NbV2 [P6_3/mmc] | r2SCAN | average interband dielectric loss factor ε″ over the 800–2500 nm band 52
Y2Co2IrB6 [Cmmm] | r2SCAN | average interband dielectric loss factor ε″ over the 800–2500 nm band 36
Pd9InAl2 [P4/mmm] | r2SCAN | average interband dielectric loss factor ε″ over the 800–2500 nm band 25
YZr3C2S2 [P3m1] | r2SCAN | average interband dielectric loss factor ε″ over the 800–2500 nm band 19
Sc3Zr2Sb3 [P6_3/mcm] | r2SCAN | average interband dielectric loss factor ε″ over the 800–2500 nm band 28
Hf5B6 [Cmmm] | r2SCAN | average interband dielectric loss factor ε″ over the 800–2500 nm band 23
NbMn2Ga5 [I4/mmm] | r2SCAN | average interband dielectric loss factor ε″ over the 800–2500 nm band 29
La9Ru4In5 [I4/mmm] | r2SCAN | average interband dielectric loss factor ε″ over the 800–2500 nm band 29